{"compound": "2×1-reconstructed Si(100) slab with both atoms of every dimer singly H-terminated", "system": "C atom (in C7H9Mn; bonded to 3 C and Mn) of the adsorbed product of the step Si-H* + Mn(EtCp)2 → Si-Mn(EtCp)* + EtCpH, at a coverage of 0.85/nm²", "method": "r²SCAN+rVV10", "remark": "the product may have lower forms", "minimum C–C bond length [Å]": 1.42, "longest C–C bond length [Å]": 1.50, "C-Mn bond distance [Å]": 2.35, "height above the topmost non-hydrogen atom of the adsorbate-free surface [Å]": 4.0}
{"compound": "adsorbate-free Mo (110) facet", "system": "C atom (bonded to 3 C and Ru) of intact adsorbed Ru(EtCp)2, at a coverage of 0.89/nm²", "method": "r²SCAN+rVV10", "remark": "partly dissociated, with a bond stretched by over 18%", "minimum C–C bond length [Å]": 1.42, "longest C–C bond length [Å]": 1.49, "C-Ru bond distance [Å]": 2.32, "height above the topmost non-hydrogen atom of the adsorbate-free surface [Å]": 3.6}
{"compound": "bare Cu(100)", "system": "C atom (bonded to 2 C and N, and to Cu of the surface) of intact adsorbed aniline, coverage 0.99 per nm²", "method": "r²SCAN+rVV10", "minimum C–C bond length [Å]": 1.41, "longest C–C bond length [Å]": 1.42, "C-N bond distance [Å]": 1.41, "carbon–copper bond distance to the surface [Å]": 2.44, "height above the topmost non-hydrogen atom of the adsorbate-free surface [Å]": 2.2}